MgHfAs2, (11-20) film, about 8 Å thick (on the ordered crystal's own axes), with Sb for the outermost As
functional: DFT-HSE06
remark: doubtful: this k-mesh is coarse for a metal
WF: 4.5 eV

Ga2MgZr (space group P4/mmm, #123), silicon substituting for gallium, 1 of 16 replaced
functional: DFT-r2SCAN
unit cell dimension a: 4.230 Å
c lattice constant: 3.977 Å
⟨dNN⟩ (dopant site, 12-fold coordination): 2.924 Å
relative variation of the volume per atom: -0.224 %

nickel diantimonide (NiSb2) (space group Pa-3, #205), neutral boron in an interstitial position, periodic cell with 24 atoms
functional: N12
DOS within ~0.4 eV of EF: 0.416 states/eV per atom

La4Mg3 (space group Cmmm, #65), aluminum substituting for magnesium, 1 of 12 replaced
functional: SevenNet-0 (machine-learned potential)
remark: doubtful: it relaxed to a cell whose proportions differ from the given one's by over 8%
substitution energy E_sub: -0.5 eV